- C7H13Cl3HgN2 (Cc): r2SCAN+rVV10 shifted to the HSE06 gap refractive index in the long-wavelength limit 1.70, high-frequency dielectric constant 2.89, real refractive index (589 nm) 1.73, optical birefringence (λ → ∞) 0.123, birefringence (λ = 589 nm) 0.132, Abbe coefficient 32
- MnTi3V2P6O24 (R3): r2SCAN+U shifted to the HSE06 gap refractive index in the long-wavelength limit 1.91, high-frequency dielectric constant 3.64, real refractive index (589 nm) 1.73, optical birefringence (λ → ∞) 0.145, birefringence (λ = 589 nm) 0.467, threshold energy for direct absorption of 1 per micrometer 1.73 eV
- CdPuO2(TeO3)2 (C2/m): r2SCAN+rVV10 shifted to the HSE06 gap refractive index in the long-wavelength limit 2.05, high-frequency dielectric constant 4.21, real refractive index (589 nm) 2.12, optical birefringence (λ → ∞) 0.228, birefringence (λ = 589 nm) 0.230, Abbe coefficient 18
- MgCuF6 (P312): r2SCAN shifted to the HSE06 gap refractive index in the long-wavelength limit 2.03, high-frequency dielectric constant 4.13, real refractive index (589 nm) 2.25, optical birefringence (λ → ∞) 0.158, birefringence (λ = 589 nm) 0.386, threshold energy for direct absorption of 1 per micrometer 1.82 eV
- Ga2GeO5 (Pnnm): r2SCAN shifted to the HSE06 gap refractive index in the long-wavelength limit 1.75, high-frequency dielectric constant 3.07, real refractive index (589 nm) 1.77, optical birefringence (λ → ∞) 0.013, birefringence (λ = 589 nm) 0.015, Abbe coefficient 47
- UY2Li3S6 (C2/m): r2SCAN shifted to the HSE06 gap refractive index in the long-wavelength limit 2.67, high-frequency dielectric constant 7.11, real refractive index (589 nm) 2.19, optical birefringence (λ → ∞) 0.507, birefringence (λ = 589 nm) 0.225, threshold energy for direct absorption of 1 per micrometer 0.97 eV
- Rb5IBr4 (Immm): r2SCAN+rVV10 shifted to the HSE06 gap refractive index in the long-wavelength limit 1.63, high-frequency dielectric constant 2.64, real refractive index (589 nm) 1.65, optical birefringence (λ → ∞) 0.001, birefringence (λ = 589 nm) 0.002, Abbe coefficient 35
- Bi4O4I3Cl (Amm2): r2SCAN shifted to the HSE06 gap+SOC refractive index in the long-wavelength limit 2.67, high-frequency dielectric constant 7.14, real refractive index (589 nm) 3.00, optical birefringence (λ → ∞) 0.261, birefringence (λ = 589 nm) 0.421, threshold energy for direct absorption of 1 per micrometer 2.20 eV
- Pb3RaCl8 (Pm-3m): r2SCAN+rVV10 shifted to the HSE06 gap refractive index in the long-wavelength limit 1.98, high-frequency dielectric constant 3.93, real refractive index (589 nm) 2.04, Abbe coefficient 25, threshold energy for direct absorption of 1 per micrometer 4.84 eV, computed onset energy in excess of the band gap Eg 0.56 eV
- La5AgS8 (I-4): r2SCAN shifted to the HSE06 gap refractive index in the long-wavelength limit 2.65, high-frequency dielectric constant 7.05, real refractive index (589 nm) 2.86, optical birefringence (λ → ∞) 0.009, birefringence (λ = 589 nm) 0.025, threshold energy for direct absorption of 1 per micrometer 2.86 eV
- ZrAu2Rb2Se4 (C222): r2SCAN+rVV10 shifted to the HSE06 gap refractive index in the long-wavelength limit 2.51, high-frequency dielectric constant 6.32, real refractive index (589 nm) 2.84, optical birefringence (λ → ∞) 0.088, birefringence (λ = 589 nm) 0.043, threshold energy for direct absorption of 1 per micrometer 2.01 eV
- Pt3Cs2Se4 (Fmmm): r2SCAN+rVV10 shifted to the HSE06 gap refractive index in the long-wavelength limit 2.62, high-frequency dielectric constant 6.86, real refractive index (589 nm) 2.93, optical birefringence (λ → ∞) 0.092, birefringence (λ = 589 nm) 0.075, threshold energy for direct absorption of 1 per micrometer 2.31 eV
- AgNb2F11 (Ibam): r2SCAN shifted to the HSE06 gap refractive index in the long-wavelength limit 1.62, high-frequency dielectric constant 2.61, real refractive index (589 nm) 1.64, optical birefringence (λ → ∞) 0.072, birefringence (λ = 589 nm) 0.083, Abbe coefficient 32
- ZrInAuTe3 (P2_1/m): r2SCAN shifted to the HSE06 gap+SOC refractive index in the long-wavelength limit 4.56, high-frequency dielectric constant 20.8, real refractive index (589 nm) 4.00, optical birefringence (λ → ∞) 0.860, birefringence (λ = 589 nm) 0.459, threshold energy for direct absorption of 1 per micrometer 0.39 eV
- NiRb2HCl6 (C2/m): r2SCAN+U+rVV10 shifted to the HSE06 gap refractive index in the long-wavelength limit 2.01, high-frequency dielectric constant 4.03, real refractive index (589 nm) 2.53, optical birefringence (λ → ∞) 0.166, birefringence (λ = 589 nm) 0.628, threshold energy for direct absorption of 1 per micrometer 2.09 eV
- In2PmKI6 (R3): r2SCAN+rVV10 shifted to the HSE06 gap refractive index in the long-wavelength limit 2.13, high-frequency dielectric constant 4.55, real refractive index (589 nm) 2.28, optical birefringence (λ → ∞) 0.056, birefringence (λ = 589 nm) 0.087, Abbe coefficient 9.3
- GaLi4Br5 (P3m1): r2SCAN+rVV10 shifted to the HSE06 gap refractive index in the long-wavelength limit 1.79, high-frequency dielectric constant 3.19, real refractive index (589 nm) 1.84, optical birefringence (λ → ∞) 0.041, birefringence (λ = 589 nm) 0.045, Abbe coefficient 21
- nickel gallium oxide (NiGa2O4) (R3m): r2SCAN+U shifted to the HSE06 gap refractive index in the long-wavelength limit 1.95, high-frequency dielectric constant 3.79, real refractive index (589 nm) 1.99, optical birefringence (λ → ∞) 0.006, birefringence (λ = 589 nm) 0.011, Abbe coefficient 30
- C8H6N6O5 (P-1): r2SCAN+rVV10 shifted to the HSE06 gap refractive index in the long-wavelength limit 1.81, high-frequency dielectric constant 3.27, real refractive index (589 nm) 1.87, optical birefringence (λ → ∞) 0.414, birefringence (λ = 589 nm) 0.474, Abbe coefficient 17
- Ru2NiSrO8 (C2/m): r2SCAN+U shifted to the HSE06 gap refractive index in the long-wavelength limit 2.21, high-frequency dielectric constant 4.89, real refractive index (589 nm) 2.39, optical birefringence (λ → ∞) 0.116, birefringence (λ = 589 nm) 0.164, threshold energy for direct absorption of 1 per micrometer 2.36 eV
- Ac2CeTl3Se6 (C2/m): r2SCAN+rVV10 shifted to the HSE06 gap refractive index in the long-wavelength limit 2.42, high-frequency dielectric constant 5.87, real refractive index (589 nm) 2.54, optical birefringence (λ → ∞) 0.005, birefringence (λ = 589 nm) 0.008, threshold energy for direct absorption of 1 per micrometer 3.73 eV
- C8H20I4N2O2Pb (C2/c): r2SCAN+rVV10 shifted to the HSE06 gap refractive index in the long-wavelength limit 2.01, high-frequency dielectric constant 4.03, real refractive index (589 nm) 2.18, optical birefringence (λ → ∞) 0.124, birefringence (λ = 589 nm) 0.270, threshold energy for direct absorption of 1 per micrometer 2.49 eV
- MnK2H9 (P-62m): r2SCAN shifted to the HSE06 gap refractive index in the long-wavelength limit 1.71, high-frequency dielectric constant 2.91, real refractive index (589 nm) 1.74, optical birefringence (λ → ∞) 0.000, birefringence (λ = 589 nm) 0.001, Abbe coefficient 34
- K3Y3PuS8 (R-3m): r2SCAN+rVV10 shifted to the HSE06 gap refractive index in the long-wavelength limit 2.15, high-frequency dielectric constant 4.60, real refractive index (589 nm) 2.31, optical birefringence (λ → ∞) 0.192, birefringence (λ = 589 nm) 0.323, threshold energy for direct absorption of 1 per micrometer 2.23 eV